monoclinic hafnium oxide, tungsten interstitial (W_i), growth conditions chosen to minimise the dopant's formation energy, W chemical potential 0 eV referenced to the element; r²SCAN with HSE06 band edges (remark: a lower state may be missing; not checked against measurements); defect formation energy at the valence band maximum (q = +2): -0.42 eV; defect formation energy at the valence band maximum (q = +1): 3.32 eV; defect formation energy at the valence band maximum (q = 0): 7.63 eV
gas-phase DI channel e⁻ + TaF5(C2H4) → 2e⁻ + TaF4(C2H4)⁺ + F; ωB97M-V//ωB97X-D3(BJ) (remark: not checked against measurements); thermodynamic energy threshold E_thr at 0 K: 12.98 eV
perovskite BaTiO3 with 7 Sn for Ti in 8 formula units, one quasi-random cell, stress-free, space group Pm-3m, pseudocubic axes a ≤ b ≤ c, single domain at 0 K and fixed strain; DFT-PBEsol (remark: not checked against measurements; its symmetry isn't settled); dielectric constant along c between fields of ±1 MV/cm: 28.3; field-induced polarization at 1 MV/cm along the c axis: 2.42 μC cm⁻²; stored energy density at 1 MV/cm along the c axis: 1.21 J/cm³
adsorbate-free W(100), one impact of a neutral 25 eV He atom, incident along the normal, on a line that passes 1.41 Å from W at the top and 1.74 Å from W at the top, slab at 0 K; r²SCAN molecular dynamics (remark: one trajectory, not a mean); residual kinetic energy of the retained atoms when the run ends at 215 fs: 1.46 eV; ΔE_pot at end of run (215 fs): 2.65 eV; energy dissipated by the damping representing the surrounding solid by the end of the 215 fs run: 1.01 eV
3R-molybdenum disulfide [#160], substitutional indium impurity at the molybdenum site (InMo); DD-RSH-CAM (remark: a charge may not be stable; this method missed its lab check); lowest stable charge state: -3 e
transfer of one Cl atom from adsorbed cyclo[CH(SiCl3)CHCHCHCH] to the surface, giving cyclo[CH(SiCl2)CHCHCHCH]*, on the silicon-terminated (111) facet of CoSi2; harmonic transition-state theory on RPBE//rev-vdW-DF2 (remark: the reactant is unbound in this method, so this means little); 200 °C forward rate constant, log10(k/s⁻¹): -0.7; 300 °C forward rate constant, log10(k/s⁻¹): 1.7; 400 °C forward rate constant, log10(k/s⁻¹): 3.4
bare monoclinic ZrO2(-111), ordered monolayer of the amine C12H27N (R-NH2 → RNH2*, R = dodecyl); optB88-vdW on rev-vdW-DF2 geometries (remark: this kind of calculation missed its lab check); energetically most favourable coverage on a per-molecule basis, of 2.25 and 4.51: 2.25 molecules/nm²
H-covered Si(111), reaction GaCl3(g) + H* → GaCl2* + HCl(g) (exchange with a surface group; the two bonds swap partners) at a surface Si atom, 1.15 nm² cell; rev-vdW-DF2//r²SCAN+rVV10 (remark: not checked against measurements); transition-state energy relative to the adsorbed state: 1.25 eV; transition state energy with respect to the isolated reactants: 0.71 eV; activation energy of the reverse reaction starting from the adsorbed products: 0.86 eV; ΔE‡_overall, largest rise from any state to a subsequent one, desorption step included: 1.25 eV
clean (100)-oriented TiN surface, bis(ethylbenzene)molybdenum adsorbed on a full inhibitor layer of ethanol (bound by EtOH → C2H5O* + ½ H2; 6.7 per nm²), in-plane cell area 1.78 nm²; transition-state theory on rev-vdW-DF2//r²SCAN+rVV10 (remark: not checked against measurements; its electronic state is in doubt; with estimated vibrations); log10 of the molecular desorption rate constant in s⁻¹ at 150 °C: 12.6
amorphous In-Ga-O with In:Ga = 3:1, O atom (bonded to 3 In and 1 Ga at 2.10 to 2.27 Å), pristine, quenched model 1; HSE06 on r²SCAN geometries (remark: such values missed their lab check; a learned potential made the glass); nuclear quadrupole coupling constant C_Q of ¹⁷O: 2.17 MHz
electron-attachment-induced cleavage of vapor-phase VOF3 into neutral VF3 and the atomic oxygen anion; CCSD(T)//ωB97X-D3(BJ) (remark: not checked against measurements; some of this molecule's thresholds have a large triples correction); thermodynamic energy threshold E_thr at 0 K: 4.58 eV
dissociative ionization of gaseous In(NCO)3 to In(NCO)2⁺ + NCO + 2e⁻ by electron impact; PBE0-D3(BJ)//ωB97X-D3(BJ) (remark: not checked against measurements); thermodynamic energy threshold E_thr at 0 K: 11.56 eV